Calculated properties

Q: What does HSE06 hybrid DFT give for substitutional N at the O site in a-InGaZnO with In:Ga:Zn = 3:1:1 (In–O bond distances of 2.09, 2.12 and 2.15 Å at this oxygen site before the defect is introduced) (remark: a learned potential made the glass; not checked against measurements, and a related check on crystals missed; one site in one model)?
A: The reaction energy of filling the O vacancy (negative if favourable) (from ½N2, charge +2 when empty and -1 when filled, Fermi level at the conduction band minimum) is 1.93 eV.

Task: estimate the CCSD(T)//ωB97X-D3(BJ) result for the gas-phase ion-pair formation e⁻ + GeMe2(NH2) → GeMe(NH2)⁺ + CH3⁻ + e⁻ (remark: not checked against measurements).
Answer: thermochemical threshold energy at 0 K 9.64 eV

Task: estimate the r2SCAN ΔSCF on r2SCAN+rVV10 geometries result for a Cl atom (bonded to Si; accepting an H bond from O; one of 2 alike) of intact adsorbed SiCl2 on hydroxylated α-Al2O3(0001), with 15.3 bridging OH per nm² (coverage 0.73 per nm²) (remark: not checked against measurements).
Answer: core-level Cl 2p3/2 binding-energy shift (relative to Cl bonded to Si in gaseous SiCl2) -2.94 eV, initial-state part of the Cl 2p3/2 shift (relative to Cl bonded to Si in gaseous SiCl2) -1.89 eV and final-state (screening) part of the Cl 2p3/2 shift (relative to Cl bonded to Si in gaseous SiCl2) -1.05 eV

Q: What does B2GP-PLYP-D3(BJ)//ωB97X-D3(BJ) give for the gas-phase ion-pair formation e⁻ + BMe2(NEtMe) → BMe2⁻ + NEtMe⁺ (rearranged) + e⁻ (remark: not checked against measurements)?
A: The thermochemical threshold energy at 0 K is 10.42 eV.